Computed values

With SevenNet-0 (machine-learned potential), we obtain for Ta2V4AsP5 (Cm, no. 8) a VRH shear modulus G of 61.79 GPa, a Young's modulus (Voigt–Reuss–Hill average) of 163.8 GPa, a largest normal-mode wavenumber at the simulation cell's Brillouin-zone center of 350.3 cm^-1, a Poisson's ratio νH in the Hill approximation of 0.325, a longitudinal wave speed cL in a polycrystal of 5.628 km s⁻¹ and a polycrystalline transverse sound velocity of 2.864 km s⁻¹.

Experiment gives Cs2ZrBr6 (Fm-3m) a formation enthalpy of -1665 kJ/mol (298 K). Calculations on vacancy-ordered double perovskite Cs2ZrBr6 with r2SCAN meta-GGA yield a ΔEf of -2.05 eV atom⁻¹.